Simulation summary

Compound; System; Functional; Remark; Result
amorphous InGaZnO4 (cooled at 3 K/ps); "O atom (bonded to 1 In, 1 Ga and 1 Zn; 3.59 Å from the defect) at an O vacancy (charge 0; the missing O was bonded to 3 In and 1 Zn; nearest metals Zn at 1.7 Å, In at 1.8 Å, In at 2.6 Å, In at 3.1 Å and In at 3.3 Å)"; HSE06 on r2SCAN geometries; "such values missed their lab check; a learned potential made the glass"; ¹⁷O quadrupolar coupling constant C_Q 5.54 MHz
densified glassy SiO2; one Ar atom, at one cell's bottleneck, in a ring of 8 Si and 8 O atoms, centred 1.9 Å from the nearest atom of the undisturbed glass, closest contact Ar to O 2.49 Å; PBE0-D3(BJ) on r2SCAN+rVV10 geometries; "not checked against measurements; the glass is a bond-switching model"; "activation energy for permeation, from the gas phase to the top of the easiest path through the glass 1.64 eV; activation energy for diffusion, from the most stable site to the top of the easiest path through the glass 1.82 eV"